baddeleyite-type hafnium oxide, Sn-for-Hf substitution complexed with the O self-interstitial, charge +1, spin 1/2, about C1 symmetry, nucleus: O with 3 Hf at 2.07 to 2.13 Å and 1 O at 2.18 Å, 2.18 Å from the atom with the most spin by r2SCAN on HSE06 geometries (remark: in a test radical the isotropic part was over 25% off the all-electron value) => isotropic ¹⁷O HFCC -42.9 MHz, electron–nuclear dipolar coupling constant T for ¹⁷O (A∥ = A$_{iso}$ + 2T) -36.6 MHz